| Compound | System | Theory | Remark | Magnitude of the electrostatic potential step across a lone α-In2Se3-type Ga2S3 layer on this lattice [V] | Change in the electrostatic potential discontinuity, top-side minus bottom-side vacuum [mV] | Magnitude of ΔP_2D/2 on switching (out-of-plane dipole per unit area) [pC/m] | Interlayer binding energy (in AbBcA BaAcB stacking) [meV/Å²] |
|---|---|---|---|---|---|---|---|
| bilayer of α-In2Se3-type Ga2S3 (fourfold side down) sliding from AbBcA BaAcB to AbBcA CbBaC stacking | stacking written from the bottom layer up, anion sites capitalized | r²SCAN+rVV10 | not checked against measurements | 1.596 | -24.4 | 0.108 | 16.43 |